InP, Sn_In–O_P complex, charge 0, atom: In with 1 O at 2.17 Å and 3 P at 2.55 to 2.59 Å, 2.2 Å from the defect by HSE06 ΔSCF on r2SCAN geometries (remark: such values missed their lab check, which had only other elements; one k-point can split like atoms by about 0.3 eV) => In 3d core-level shift relative to the perfect crystal 0.20 eV
amorphous 3:2:1 indium-gallium-zinc oxide, In atom (with a share of the trapped electrons; neighbours O at 2.15, 2.21 and 2.22 Å; nearest metal Ga at 2.69 Å; 3.52 Å from the defect) at interstitial H (charge -1; as a hydroxyl; nearest metals Ga at 2.6 Å, Ga at 2.6 Å, In at 2.6 Å, Ga at 2.6 Å and In at 2.7 Å) by r2SCAN ΔSCF (remark: not checked against measurements; a learned potential made the glass; it may ionize in a larger cell; metals trap two of the electrons, and in HSE06 such forms are almost never as stable as charge +1; without the cell's charged background, about 0.2 eV higher per unit of positive charge) => indium 3d core-level binding energy minus its mean value in the film without defects -0.33 eV
amorphous indium zinc oxide with an atomic In:Zn ratio of 5:1, In atom (neighbours O at 2.12, 2.15, 2.19, 2.21, 2.32 and 2.37 Å; nearest metal Zn at 2.99 Å), defect-free, melt-quenched sample 4 by r2SCAN ΔSCF (remark: not checked against measurements; a learned potential made the glass) => indium 3d core-level binding energy minus its mean value in the film without defects 0.08 eV
amorphous In-Ga oxide (In:Ga = 2:1), In atom (neighbours O at 2.01, 2.09, 2.10, 2.17 and 2.63 Å; nearest metal Ga at 3.07 Å), defect-free, quenched sample 8 by r2SCAN ΔSCF (remark: not checked against measurements; a learned potential made the glass) => indium 3d core-level binding energy minus its mean value in the film without defects 0.59 eV
a-SiO2/a-InGaZnO4 stack, In atom (bonded to 4 O at 2.08 to 2.14 Å and 1 Cl at 2.57 Å; bonded to the added Cl; 0.6 Å into the amorphous InGaZnO4 from the interface) at an O vacancy with added Cl (charge +1; 1.5 Å into the amorphous InGaZnO4 from the interface) in a stack by HSE06 ΔSCF (remark: atoms' shifts narrowly missed their lab check; one small model of the interface) => In 3d core-level shift (CLS) referenced to the same atom in the defect-free cell 0.85 eV
a-HfO2/a-In2O3 stack, In atom (bonded to 4 O at 2.06 to 2.17 Å; 2.6 Å from the defect's centre; 3.0 Å into the amorphous In2O3 from the interface) at an O vacancy with 2 N in place of 2 O beside it (charge +2; 0.6 Å into the amorphous In2O3 from the interface) in a stack by r2SCAN ΔSCF on HSE06 geometries (remark: atoms' shifts narrowly missed their lab check; one small model of the interface; includes a wider rearrangement of the stack) => core-level shift (CLS) of In 3d from its mean binding energy inside the pristine (defect-free) amorphous In2O3 0.62 eV
amorphous In-Ga oxide (In:Ga = 1:2), In atom (with a share of the trapped electrons; neighbours O at 2.13, 2.18, 2.23, 2.25 and 2.55 Å; nearest metal In at 2.86 Å; 4.11 Å from the defect) at an O vacancy holding one H (charge -1; as H on metal; the missing O was bonded to 3 Ga; nearest metals Ga at 1.9 Å, Ga at 2.1 Å, Ga at 2.4 Å, Ga at 2.7 Å and Ga at 3.4 Å) by r2SCAN ΔSCF (remark: not checked against measurements; a learned potential made the glass; it may ionize in a larger cell; metals trap two of the electrons, and in HSE06 such forms are almost never as stable as charge +1; without the cell's charged background, about 0.2 eV higher per unit of positive charge) => indium 3d core-level binding energy minus its mean value in the film without defects -0.66 eV
amorphous In-Ga-Zn oxide (In:Ga:Zn = 1:4:1), In atom (neighbours O at 2.12, 2.13, 2.16 and 2.27 Å; H at 1.77 Å; nearest metal Ga at 3.17 Å; 1.77 Å from the defect) at an O vacancy holding two H (charge 0; as two H on metals; the missing O was bonded to 1 In, 1 Ga and 1 Zn; nearest metals Ga at 1.7 Å, Zn at 2.1 Å, In at 2.3 Å, Ga at 3.3 Å and Ga at 3.7 Å) by HSE06 ΔSCF on r2SCAN geometries (remark: not checked against measurements; a learned potential made the glass) => indium 3d core-level binding energy minus its mean value in the film without defects 0.03 eV
amorphous 3:1:1 indium-gallium-zinc oxide, metal with a share of the trapped electrons at an O vacancy (charge 0) by r2SCAN ΔSCF (remark: not checked against measurements; a learned potential made the glass; some sites may ionize in a larger cell; some sites aren't minima in HSE06; some sites include a lasting rearrangement of the glass) => average In 3d chemical shift at 39 indium sites from the mean indium binding energy in the defect-free film -0.24 eV, ΔE_B(In 3d) relative to the In average in the defect-free film (minimum of 39 In sites) -0.79 eV, ΔBE(In 3d) relative to the In mean in the defect-free film (max of 39 In sites) 0.19 eV, 1σ scatter in ΔE_B(In 3d) over 39 sites where the atom is In 0.24 eV, mean In 3d core-level binding-energy shift over the 6 sites bonded to 3 O (relative to the In mean in the defect-free film) -0.13 eV, mean In 3d core-level binding-energy shift over the 24 sites bonded to 4 O (relative to the In mean in the defect-free film) -0.25 eV
amorphous 10:1:1 indium-gallium-zinc oxide, In atom (neighbours O at 2.10, 2.17, 2.18, 2.20, 2.33 and 2.49 Å; nearest metal Zn at 3.01 Å; 2.93 Å from the defect) at interstitial H (charge +1; as a hydroxyl; nearest metals Zn at 2.5 Å, In at 2.8 Å, In at 2.9 Å, In at 3.0 Å and In at 3.0 Å) by LAK ΔSCF on r2SCAN geometries (remark: not checked against measurements; a learned potential made the glass; the structure isn't a minimum in HSE06; includes a lasting rearrangement of the glass; without the cell's charged background, about 0.2 eV higher per unit of positive charge) => indium 3d core-level binding energy minus its mean value in the film without defects 0.48 eV
amorphous InGaZnO4, In atom (with a share of the trapped electrons; neighbours O at 2.12, 2.13, 2.21 and 2.27 Å; nearest metal In at 2.83 Å; 1.78 Å from the defect) at an O vacancy with one H 3.5 Å away (charge -1; as H on metal; the missing O was bonded to 3 In and 1 Ga; the metals nearest to the vacant site are In at 1.6 Å, In at 1.8 Å, In at 2.2 Å, Zn at 3.5 Å and Ga at 3.6 Å) by r2SCAN ΔSCF (remark: not checked against measurements; a learned potential made the glass; metals trap two of the electrons, and in HSE06 such forms are almost never as stable as charge +1; without the cell's charged background, about 0.2 eV higher per unit of positive charge) => indium 3d core-level binding energy minus its mean value in the film without defects -0.09 eV
amorphous indium zinc oxide with an atomic In:Zn ratio of 2:1, In atom (neighbours O at 2.03, 2.08, 2.14 and 2.51 Å; H at 1.78 Å; nearest metal Zn at 2.94 Å; 1.78 Å from the defect) at an O vacancy holding one H (charge +1; as H on metal; the missing O was bonded to 3 In; nearest metals In at 2.0 Å, In at 2.3 Å, In at 3.4 Å, In at 3.6 Å and In at 3.8 Å) by r2SCAN ΔSCF (remark: not checked against measurements; a learned potential made the glass; without the cell's charged background, about 0.2 eV higher per unit of positive charge) => indium 3d core-level binding energy minus its mean value in the film without defects 0.33 eV
amorphous 2:1:2 indium-gallium-zinc oxide, In atom (neighbours O at 2.03, 2.12, 2.27, 2.34 and 2.53 Å; H at 1.80 Å; nearest metal Ga at 3.08 Å; 1.8 Å from the defect) at an O vacancy with one H 3.5 Å away (charge -1; as H on metal; the missing O was bonded to 2 In and 1 Zn; the metals nearest to the vacant site are In at 1.6 Å, Zn at 1.7 Å, Zn at 1.8 Å, In at 3.6 Å and Zn at 4.0 Å) by r2SCAN ΔSCF (remark: not checked against measurements; a learned potential made the glass; metals trap two of the electrons, and in HSE06 such forms are almost never as stable as charge +1; without the cell's charged background, about 0.2 eV higher per unit of positive charge) => indium 3d core-level binding energy minus its mean value in the film without defects 0.14 eV
amorphous 2:3:1 indium-gallium-zinc oxide, In atom (with a share of the trapped electrons; neighbours O at 2.13, 2.15, 2.18 and 2.20 Å; nearest metal In at 2.77 Å; 2.04 Å from the defect) at an O vacancy with one H 2.6 Å away (charge -1; as H on metal; the missing O was bonded to 3 In; the metals nearest to the vacant site are In at 1.5 Å, In at 2.0 Å, In at 2.3 Å, Ga at 3.1 Å and Zn at 3.2 Å) by HSE06 ΔSCF on r2SCAN geometries (remark: not checked against measurements; a learned potential made the glass; metals trap two of the electrons, and in HSE06 such forms are almost never as stable as charge +1; without the cell's charged background, about 0.2 eV higher per unit of positive charge) => indium 3d core-level binding energy minus its mean value in the film without defects -0.52 eV
glassy In2O3, In atom (neighbours O at 2.14, 2.20, 2.20, 2.34 and 2.41 Å; H at 1.79 Å; nearest metal In at 3.18 Å; 1.79 Å from the defect) at an O vacancy holding two H (charge 0; as two H on metals; the missing O was bonded to 3 In; nearest metals In at 2.2 Å, In at 2.3 Å, In at 2.4 Å, In at 3.2 Å and In at 3.2 Å) by LAK ΔSCF on r2SCAN geometries (remark: not checked against measurements; a learned potential made the glass) => indium 3d core-level binding energy minus its mean value in the film without defects 0.09 eV
amorphous 2:1:3 indium-gallium-zinc oxide, In atom (with a share of the trapped electrons; neighbours O at 2.08, 2.12 and 2.31 Å; nearest metal Zn at 2.61 Å; 1.79 Å from the defect) at an O vacancy holding one H (charge -1; as H on metal; the missing O was bonded to 2 In and 2 Zn; nearest metals Zn at 1.7 Å, In at 1.8 Å, Zn at 2.0 Å, In at 2.4 Å and In at 3.5 Å) by LAK ΔSCF on r2SCAN geometries (remark: not checked against measurements; a learned potential made the glass; it may ionize in a larger cell; metals trap two of the electrons, and in HSE06 such forms are almost never as stable as charge +1; without the cell's charged background, about 0.2 eV higher per unit of positive charge) => indium 3d core-level binding energy minus its mean value in the film without defects -0.70 eV
amorphous In-Ga oxide (In:Ga = 3:1), In atom (with a share of the trapped electrons; neighbours O at 2.09, 2.22, 2.27 and 2.29 Å; nearest metal In at 2.86 Å; 2.52 Å from the defect) at interstitial H (charge -1; as a hydroxyl; nearest metals In at 2.5 Å, In at 2.6 Å, In at 2.8 Å, In at 3.0 Å and In at 3.3 Å) by r2SCAN ΔSCF (remark: not checked against measurements; a learned potential made the glass; it may ionize in a larger cell; metals trap two of the electrons, and in HSE06 such forms are almost never as stable as charge +1; without the cell's charged background, about 0.2 eV higher per unit of positive charge) => indium 3d core-level binding energy minus its mean value in the film without defects -0.24 eV
amorphous indium zinc oxide with an atomic In:Zn ratio of 1:2, In atom (neighbours O at 2.11, 2.11, 2.14, 2.15 and 2.28 Å; nearest metal Zn at 3.05 Å; 2.43 Å from the defect) at an O vacancy (charge +2; the missing O was bonded to 2 In and 2 Zn; nearest metals In at 2.4 Å, In at 2.4 Å, Zn at 2.5 Å, Zn at 2.5 Å and Zn at 2.8 Å) by r2SCAN ΔSCF (remark: not checked against measurements; a learned potential made the glass; includes a lasting rearrangement of the glass; without the cell's charged background, about 0.2 eV higher per unit of positive charge) => indium 3d core-level binding energy minus its mean value in the film without defects 0.35 eV